Q: What does r²SCAN+rVV10 give for the reaction OH* + EtSH → SEt* + H2O (surface group's replacement) on hydroxylated beta-Ga2O3 (010) surface with 5.8 terminal and 5.8 bridging OH groups per square nanometre (1.37 nm² supercell)?
A: The length of the newly formed Ga-S bond in the product is 2.29 Å.